fluorine interstitial close to the amorphous HfO2/amorphous In3GaZn2O8 interface (0.6 Å from interface 2 in a-HfO2, bonded to 1 Hf for q = +1 and to 2 Hf for q = -1) was studied in HSE06 (remark: one site in one model; a metastable level; includes a wider rearrangement of the stack; not converged with the cell's size; this method missed its lab check; includes rebonding), where its vertical level above valence band of amorphous In3GaZn2O8 (charge 0 to -1) equals 2.60 eV, its relaxation energy after the vertical transition (charge 0 to -1) equals 1.55 eV and its mass-weighted displacement ΔQ between the charge states (0/-1) equals 4.7 amu^½ Å.